Task: estimate the DFT-HSE06 result for a Li–Mg defect pair (LiZn–MgZn) in zinc(II) oxide (charge 0, spin 1/2, about Cs symmetry, nucleus: Zn with 4 O at 1.94 to 2.01 Å, 2.01 Å from the atom with the most spin, mean of 2 alike) (remark: the isotropic part lacks core polarization).
Answer: smallest-magnitude principal value of the ⁶⁷Zn hyperfine tensor -17.7 MHz, ⁶⁷Zn principal hyperfine coupling constant (intermediate in magnitude) -19.8 MHz and principal component of A(⁶⁷Zn) with the largest absolute value -25.0 MHz

Task: estimate the DFT-r2SCAN result for an In atom (bonded to 5 O; to 4 O without the defect; 2.11 Å from the defect) at an O vacancy (charge +2; the missing O was bonded to 3 In and 1 Zn; nearest metals In at 2.1 Å, In at 2.4 Å, In at 2.7 Å, Zn at 2.8 Å and Zn at 3.4 Å) in amorphous phase of In-Ga-Zn-O with 2:1:3 cation stoichiometry (remark: not checked against measurements; a learned potential made the glass; includes a lasting rearrangement of the glass; without the cell's charged background, about 0.2 eV higher per unit of positive charge; with the core hole its sign may differ).
Answer: initial-state indium 1s core-electron binding energy minus its mean value in the film without defects 0.83 eV and ΔE$_B$(In 1s, initial state) with respect to the same site in the defect-free cell 0.09 eV

Q: What does DFT-r2SCAN give for a Ga atom (neighbours O at 1.89, 1.91, 1.93 and 2.09 Å; H at 1.62 Å; nearest metal Ga at 3.08 Å; 1.62 Å from the defect) at interstitial H (charge -1; as H on metal; nearest metals Ga at 1.6 Å, Ga at 2.3 Å, Ga at 2.8 Å, Ga at 2.9 Å and Zn at 3.0 Å) in amorphous Ga-Zn oxide (Ga:Zn = 5:1) (remark: such values missed their lab check; a learned potential made the glass; usually not the lowest form at this charge; the sign means little, as η is near 1)?
A: The NQCC C_Q for Ga-71 is 12.3 MHz and the electric field gradient asymmetry parameter is 0.91.

Q: What does DFT-r2SCAN give for an O atom (bonded to 3 In and 1 Ga; 3.37 Å from the defect) at an O vacancy (charge +2; the missing O was bonded to 3 In; nearest metals In at 2.3 Å, In at 2.4 Å, In at 2.8 Å, In at 3.6 Å and In at 3.6 Å) in amorphous phase of In-Ga-Zn-O with 4:1:1 cation stoichiometry (remark: such values missed their lab check; a learned potential made the glass; includes a lasting rearrangement of the glass; the sign means little, as η is near 1)?
A: The ¹⁷O quadrupole coupling C_Q (eQV_zz/h) is -3.79 MHz and the electric field gradient asymmetry parameter is 0.94.

Q: What does harmonic transition-state theory on RPBE//rev-vdW-DF2 give for the reaction Ni(iPr-dad)* → Ni(CH3CH(CH2)NCHCHNCH(CH3)CH3)* + H* on Al-terminated NiAl(100) (iPr-dad: 1,4-diisopropyl-1,4-diazabutadiene)?
A: The log10(k$_f$/s⁻¹) at 200 °C is -0.3, the log10(k$_f$/s⁻¹) at 300 °C is 2.0, the log10(k$_f$/s⁻¹) at 400 °C is 3.6 and the log₁₀(k_−1/s⁻¹), reverse step, per site with θ = 1 for each reacting adsorbate, T = 300 °C is -3.0.

Task: estimate the DFT-PBEsol result for the band of the O-H stretch of weakly hydrogen-bonded OH bonded to Si (the lower in wavenumber of 2 such; one mode per cell) at the reacting site before the step O-H* + Hf(NEtMe)4 → O-Hf(NEtMe)3* + HNEtMe on alpha-cristobalite SiO$_2$ (101) surface carrying 4.9 × 10¹⁴ single silanols/cm² (1.6 nm² surface cell).
Answer: average bond length for the stretching mode 0.984 Å

Task: estimate the DFT (LDA) result for Ni at the Σ = 9 (114)[1$\bar{1}$0] symmetric tilt grain boundary in fcc Rh (substitutional solute on the Rh site, 0.82 atoms nm⁻²) (remark: the functionals differ on the solute's moment).
Answer: magnetic moment at the Ni solute site 0.00 μ_B

Task: estimate the PBEsol on r2SCAN geometries result for vacancy-mediated migration of In in tantalum mononitride (space group P$\bar{6}$2m, #189) (replacing tantalum, with a tantalum-site vacancy as its partner) (remark: the same calculation in r2SCAN missed its lab check; may not be converged with the cell's size).
Answer: activation energy for diffusion with a frozen-in vacancy concentration 4.88 eV

Task: estimate the HSE06-D3(BJ)//r2SCAN+rVV10 result for the etch step *HfBr2 + HBr(g) → *HfBr2-Br + H (on 1 O), where Br is shared with Hf (HBr splitting its H-Br bond; once the site has reacted with 2 HBr) on clean monoclinic HfO$_2$(001) surface (1.06 nm² supercell) (remark: not checked against measurements; other bonds change too; the product isn't quite the equation's; the surface is metastable, as it has a lower form).
Answer: reaction energy relative to the separated reactants -1.52 eV

Task: estimate the PBEsol on rescaled r2SCAN geometries result for one oxygen atom introduced into the amorphous Ta$_{39}$Al$_{14}$N$_{47}$ structure (in one cell, at the most stable site, with nearby atoms Al 1.82, Ta 2.08, Ta 2.15, Ta 2.17 Å away, without zero-point energy) (remark: not checked against measurements; the glass itself settled at a site, which makes this unsure; a most stable site has a host atom moved to another place, and a lower one may have been missed; a learned potential made the glass).
Answer: solution energy E$_{sol}$ at the lowest-energy site (per atom, referenced to triplet O$_2$ gas) -4.53 eV

Task: estimate the DFT-PBEsol result for the band of the O-H stretch of hydrogen-bonded OH bonded to Ga and In (one mode per cell) at the reacting site after the step O-ZrCl3* + H2O → O-ZrCl2(OH)* + HCl (earlier: ZrCl4 binds at O-H and loses Cl as HCl) on amorphous InGaZnO$_4$ with 6.9 OH/nm² (1.2 nm² surface cell) (remark: not checked against measurements; one small patch, and a learned potential made the glass; other bonds also changed, which the equation doesn't show; the product may have lower forms).
Answer: IR intensity per cell from the dynamic dipole normal to the surface 18 km/mol

Q: What does HISS give for a F–H defect pair (F$_{\mathrm{O}}$–H$_{\mathrm{i}}$) in ordered Hf$_{0.5}$Zr$_{0.5}$O$_2$ (space group Pc, #7) (O site, CN = 1 Hf + 2 Zr, ⟨d⟩ = 2.11 Å, M = 0 μB (q = +2) and 1 μB (q = +1)) (remark: one charge is never the lowest (negative U); the pair isn't bound at some charges; the host also self-traps holes; such values missed their lab check)?
A: The vertical luminescence energy for valence-band hole capture, initial defect charge +1 is 4.73 eV.

Q: What does RPBE//rev-vdW-DF2 give for SiH2Cl adsorbed on Co/Si-terminated CoSi(100) precovered with 1.9 (Cp) per nm² (1.56 nm² cell) (remark: the same calculation in rev-vdW-DF2 missed its lab check on clean surfaces; the clean surface's cell may differ in width)?
A: The weakening of adsorption relative to the clean surface (positive if weaker) is -0.04 eV.

Task: estimate the r2SCAN with a full core hole result for an O atom (of a hydroxyl; neighbours Ga at 1.90 Å (which has 5 O), In at 2.09 Å (6 O); H at 0.983 Å; 0.98 Å from the defect) at interstitial H (charge +1; as a hydroxyl; nearest metals Ga at 2.5 Å, Ga at 2.6 Å, Ga at 2.6 Å, Zn at 2.7 Å and In at 2.8 Å) in amorphous phase of In-Ga-Zn-O with 2:3:1 cation stoichiometry (broadened by 1 eV, energy scale aligned to the experimental peak of ZnO) (remark: not checked against measurements; a learned potential made the glass).
Answer: cross section at the 1st of 2 maxima in the O K-edge NEXAFS spectrum 0.78 Mb and peak absorption cross section at the oxygen K edge (2nd peak out of 2) 1.16 Mb

Q: What does DFT-PBEsol give for the band of the antisymmetric As-H stretch of AsH2 bonded to Si (one mode per cell) at the reacting site after the step AsH3(g) → AsH2* + H* (at the two atoms of one dimer (bare Si and bare Si)) on 2×1 reconstruction of clean Si$_{0.75}$Ge$_{0.25}$(001) (2.4 nm² surface cell) (remark: the product may have lower forms)?
A: The harmonic frequency is 2070 cm⁻¹.

Q: What does DFT-HSE06 give for a C–Si defect pair (CO–SiZr) in baddeleyite (zirconium dioxide) (charge -1, spin 1/2, on the O site with 4 Zr at a mean 2.21 Å, about C1 symmetry, nucleus: Zr with 6 O at 2.07 to 2.31 Å and 1 C at 2.57 Å, 2.57 Å from the atom with the most spin) (remark: this charge is never the stable one; the isotropic part is numerically unsure by about 3 MHz; the isotropic part lacks core polarization)?
A: The ⁹¹Zr principal hyperfine coupling constant of smallest magnitude is -9.69 MHz, the ⁹¹Zr principal hyperfine coupling constant of intermediate magnitude is -9.84 MHz and the zirconium-91 principal hyperfine coupling (largest in magnitude) is -17.2 MHz.

Task: estimate the transition-state theory on r2SCAN+rVV10 result for a single Zr atom adsorbed at an A-type, square-microfaceted step of Al(111) (remark: this method missed its lab check on barriers; the adatom is metastable, as it's lower once it enters or rearranges the surface).
Answer: jump rate per path parallel to the step at its foot, 25 °C 2e+07 s⁻¹, jump rate per path parallel to the step at its foot, 100 °C 2.1e+08 s⁻¹, jump rate per path parallel to the step at its foot, 250 °C 3.2e+09 s⁻¹ and jump rate per path parallel to the step at its foot, 400 °C 1.4e+10 s⁻¹

Task: estimate the HSE06 ΔSCF on r2SCAN+rVV10 geometries result for a surface Al atom (bonded to 3 O, and to N of the adsorbate; 2.2 Å below the adsorbate-free surface's top heavy atom) beside the adsorbed product of the step O-H* + Zr(NMe2)4 → O-Zr(NMe2)3* + HNMe2 on chlorinated α-Al2O3(0001), with 5.1 terminal Cl and 5.1 bridging OH per nm² (coverage 0.73 per nm²) (remark: its lab check passed, but had no case like this; the product may have lower forms).
Answer: Al 2p3/2 chemical shift referenced to the substrate's own Al 2p3/2 line -0.24 eV

Q: What does r2SCAN+rVV10//rev-vdW-DF2 give for the reaction MoH2Cp2(g) + Si2H6(g) → MoSi2(s) + 2 CpH(g) + 3 H2(g) (remark: this method missed its lab check, putting depositions too far uphill)?
A: The electronic contribution to the reaction energy is -1.61 eV, the reaction Gibbs energy at 200 °C with all gaseous species at partial pressures of 1 bar is -3.36 eV, the reaction Gibbs energy at 300 °C with all gaseous species at partial pressures of 1 bar is -3.71 eV and the reaction Gibbs energy at 400 °C with all gaseous species at partial pressures of 1 bar is -4.07 eV.

Task: estimate the LAK on r2SCAN geometries result for an O atom (bonded to 4 In; 3.89 Å from the defect) at interstitial H (charge +1; as a hydroxyl; nearest metals In at 2.6 Å, In at 2.6 Å, In at 2.6 Å, In at 2.7 Å and In at 2.8 Å) in glassy In$_2$O$_3$ (remark: such values missed their lab check; a learned potential made the glass).
Answer: ¹⁷O quadrupole coupling C_Q (eQV_zz/h) 1.87 MHz

Q: What does r2SCAN on r2SCAN+rVV10 geometries give for an F atom (in ClF2; bonded to Cl; F-Cl 1.73 Å) of reacted ClF3 (split into ClF2 (on O) and F (on Ti)) on clean (101)-oriented anatase-type TiO$_2$ surface (coverage = 0.86/nm2) (remark: other products may be lower)?
A: The ground-state Bader charge of F is -0.46 e, the q$_{Bader}$(F) with the core hole (hole charge included) is 0.09 e and the core-hole-induced increase in the adsorbate's Bader electron count (overestimates CT) is 0.41.

Q: What does rev-vdW-DF2 give for the reaction Mo(N(CH3)2)4* + O* → Mo(CH3NCH2)(N(CH3)2)3* + OH* on Mo(321) precovered with 10.8 O per nm² (supercell area of 1.67 nm²) (remark: this method missed its lab check on clean surfaces' barriers; the layer rearranges into a higher form than its reference, and a lower one may exist; the clean surface's cell may differ in width)?
A: The transition-state destabilization relative to the clean surface, both energies referenced to the gas (positive = less stable) is 1.96 eV.

Q: What does HSE06 on r2SCAN+rVV10 geometries give for AlN:Ca,Hf (8.33 and 8.33 cat%, respectively), layered hexagonal structure with the layers fixed flat (lattice-matched in plane to wurtzite (0001), biaxially strained by -1%, one SQS supercell (Al$_{40}$Ca$_4$Hf$_4$N$_{48}$)) (remark: not checked against measurements)?
A: The energy relative to the wurtzite film is 433.9 meV per formula unit.

Task: estimate the rev-vdW-DF2 result for an ordered monolayer of the silanetriol C4H12O3Si (O-H* + R-Si(OH)3 → O-Si(OH)2R* + H2O, R = butyl) on 4H-SiC(0001), with one OH on each top Si atom (3.49 molecules per nm², 2 per cell) (remark: on the hexagonally stacked one of this polytype's two terraces; the silanes aren't cross-linked).
Answer: no. of gauche bonds in tails 0 per cell, average number of bonds formed with the substrate 1 per molecule and average Si(molecule)–O(surface) bond distance 1.65 Å